r2SCAN+rVV10 predicts that the etch step (*O)2Si(OH)2 + H2O(g) + H2O(g) → (*O)Si(OH)3 + *OH + H2O(g) (H2O breaking the Si-O back bond, with a second H2O as the proton's relay; once the site has reacted with 1 H2O) on α-cristobalite SiO₂(101) with a surface NH₂ density of 4.9 nm⁻² (1.63 nm² cell) (remark: this method missed its lab check on barriers; a better way to the gas may need less; a higher saddle may lie on the way; a lower path may exist; the surface is metastable, as it has a lower form) has an effective activation energy Ea,eff (largest rise from any state to any subsequent state, desorption included) of 1.28 eV.